cubic disilver oxide was studied in PBE+U (remark: doubtful), where its polycrystalline shear modulus in the Voigt-Reuss-Hill approximation equals 1.98 GPa, its VRH Young's modulus equals 5.89 GPa, its elastic stiffness c11 equals 76.10 GPa, its elastic stiffness c12 equals 73.12 GPa, its elastic stiffness c44 equals 2.40 GPa and its Poisson's ratio νH in the Hill approximation equals 0.487.

CuZnAl4 in I422 was studied in PET-MAD-S 1.6 (machine-learned potential), where its polycrystalline shear modulus in the Voigt-Reuss-Hill approximation equals 41.31 GPa, its VRH Young's modulus equals 109.3 GPa, its elastic stiffness c11 equals 165.8 GPa, its elastic stiffness c12 equals 75.52 GPa, its elastic stiffness c13 equals 65.69 GPa and its elastic stiffness c33 equals 182.9 GPa.

monoclinic AlGaScY2N5 in Cm was studied in PET-MAD-S 1.6 (machine-learned potential), where its polycrystalline shear modulus in the Voigt-Reuss-Hill approximation equals 61.34 GPa, its VRH Young's modulus equals 164.4 GPa, its frequency of the highest optical mode at Γ in the computed cell equals 709.6 cm^-1, its mixing energy relative to Y3GaAlN5 and Sc3GaAlN5 in the Cm structure equals 25.99 meV/atom, its Poisson's ratio νH in the Hill approximation equals 0.340 and its polycrystalline longitudinal sound velocity equals 6.821 km/s.

cubic cadmium monoxide (CdO) in Fm-3m was studied in PET-MAD-S 1.6 (machine-learned potential), where its polycrystalline shear modulus in the Voigt-Reuss-Hill approximation equals 54.77 GPa, its VRH Young's modulus equals 146.2 GPa, its elastic stiffness c11 equals 220.2 GPa, its elastic stiffness c12 equals 111.5 GPa, its elastic stiffness c44 equals 55.05 GPa and its Poisson's ratio νH in the Hill approximation equals 0.335.

tetragonal SiGe2C5 in I-42m was studied in PET-OMat-S (machine-learned potential), where its polycrystalline shear modulus in the Voigt-Reuss-Hill approximation equals 196.7 GPa, its VRH Young's modulus equals 455.4 GPa and its mixing energy relative to Si3Ge and GeC3 in the P-4m2 structure equals -266.2 meV/atom.

monoclinic ordered Sn0.5Si0.5O2 in P2 was studied in rigid-ion Morse (force field), where its polycrystalline shear modulus in the Voigt-Reuss-Hill approximation equals 12.05 GPa, its VRH Young's modulus equals 24.13 GPa, its Poisson's ratio νH in the Hill approximation equals 0.001, its polycrystalline longitudinal sound velocity equals 2.630 km/s, its transverse elastic wave velocity in the polycrystal equals 1.859 km/s and its elastic-constant Debye temperature TD equals 234.7 K.

CuAu-ordered GaAs0.5P0.5 was studied in GGA-PBE, where its polycrystalline shear modulus in the Voigt-Reuss-Hill approximation equals 45.64 GPa, its VRH Young's modulus equals 112.0 GPa, its mixing energy relative to GaAs and GaP in the F-43m structure equals 9.504 meV/atom, its Poisson's ratio νH in the Hill approximation equals 0.227, its polycrystalline longitudinal sound velocity equals 5.312 km/s and its transverse elastic wave velocity in the polycrystal equals 3.156 km/s.

monoclinic ordered MgSiAs1.5P0.5 in C2 was studied in PET-OMat-S (machine-learned potential), where its polycrystalline shear modulus in the Voigt-Reuss-Hill approximation equals 29.23 GPa, its VRH Young's modulus equals 75.53 GPa, its frequency of the highest optical mode at Γ in the computed cell equals 433.7 cm^-1, its mixing energy relative to MgSiP2 and MgSiAs2 in the I-42d structure equals 2.014 meV/atom, its Poisson's ratio νH in the Hill approximation equals 0.292 and its polycrystalline longitudinal sound velocity equals 5.571 km/s.